With r2SCAN+rVV10, we obtain for FeW4(N3)23NF in P1 a formation enthalpy of 0.49 eV per atom.
With DFT-HSE06, we obtain for Cu8PdO9 in C2/c a calculated E_g of 2.79 eV.
With DFT-r2SCAN, we obtain for Al3VO6 in R-3 a bulk elastic modulus of 250 GPa.
With DFT-r2SCAN, we obtain for the (001) surface of CeHfO4 in I41/a an E_surf of 1.28 J m-2.
Calculations on Ga2S3 in R-3m with rev-vdW-DF2 yield a magnetic moment of 0.00 μB/atom.
Calculations on ThZrO4 in Fd-3m with DFT-HSE06 yield a calculated E_g of 5.06 eV.
With r2SCAN+rVV10, we obtain for Cs5As3O10 in C2/c a density of 4.39 g/cm3, a ΔE vs. competing phases of 11 meV/atom and a cohesive energy per atom of 4.14 eV per atom.
With DFT-r2SCAN, we obtain for Ba2UO5 in Pnma a shear modulus of 37 GPa and a modulus of elasticity of 93 GPa.
Calculations on BaCu2GeSe2S2 in Ama2 with DFT-r2SCAN yield a shear modulus of 25 GPa and a modulus of elasticity of 65 GPa.
Calculations on Ta5Sn2C4 in R-3m with DFT-r2SCAN yield a magnetic moment of 0.00 μB/atom.
With r2SCAN+rVV10, we obtain for Th2SiC in R-3m a magnetic moment of 0.00 μB/atom.
With DFT-r2SCAN, we obtain for the sarcopside-type Mg3(PO4)2 (0 0 1) surface an E_surf of 0.66 J m-2.
With DD-RSH-CAM with spin-orbit coupling, we obtain for PbBAsO5 in P31 a calculated E_g of 6.35 eV.
With LDA against the same mixture, we obtain for Hf2GeSi3 in Pmmn (compare: mixture) a ΔE_LDA vs. competing-phase mixture of -38 meV/atom.
With r2SCAN+rVV10, we obtain for the Ag4PbMg13In2Te20 (1 1 2) surface in P1 an E_surf of 0.45 J m-2.
With DFT-HSE06, we obtain for tetragonal tungsten bronze NaBa2Nb5O15 in P4bm a magnetic moment of 0.00 μB/atom.
With DFT-HSE06, we obtain for CuZnAl2Si3BN8 in Pc a magnetic moment of 0.00 μB/atom.
Calculations on CuPt-ordered GaAlAs2 in R3m with r2SCANh yield a volume per atom of 22.7 Å³ per atom.
Calculations on the ScSeS (0 0 1) surface in Pnma with r2SCAN+rVV10 yield a work function Φ of 6.14 eV.
Calculations on Mn3CoAs3 in Pnma with DFT-r2SCAN yield a calculated E_g of 0.00 eV.
Calculations on BaZn3O4 in P2/c with r2SCAN+rVV10 yield a volume per atom of 14.7 Å³ per atom.
With r2SCAN+rVV10, we obtain for the NaSbSe2 (2 2 1) surface in C2/c an E_surf of 0.34 J m-2.
With DFT-r2SCAN, we obtain for Ba12V4O19 in C2/m a density of 5.71 g/cm3, a ΔE vs. competing phases of 16 meV/atom, a cohesive energy per atom of 5.65 eV per atom and a D(E_F) of 0.28 per eV per atom.
Calculations on Ba2La2Cu2Ti2O11 in P4/mmm with DFT-r2SCAN yield a bulk elastic modulus of 146 GPa.